First-principles data

Cu(111) (clean surface), surface Cu atom (bonded to 9 Cu, and to C of the adsorbate; 0.1 Å above the adsorbate-free surface's top heavy atom; one of 3 alike) beside reacted CdMe2 (split into CH3Cd (on Cu) and CH3 (on Cu)), coverage 1.14 per nm² by PBEsol ΔSCF on r2SCAN+rVV10 geometries (remark: its lab check passed, but had no case like this; other products may be lower) -> core-level Cu 2p3/2 binding energy (from the Fermi level, calibrated to one measured line) 932.65 eV, core-level Cu 2p3/2 binding-energy shift (relative to the substrate's own line) -0.16 eV